GGA-PBEsol predicts that CsCl-type GdCd has an electronic mean free path λ at room temperature weighted by contribution to the current of 5.4 nm and a spin polarisation of the current towards the majority spin of -38 %.

GGA-PBEsol predicts that YTiGe (I4/mmm) has an electronic mean free path λ at room temperature weighted by contribution to the current of 2.7 nm and a spin polarisation of the current towards the majority spin of 46 %.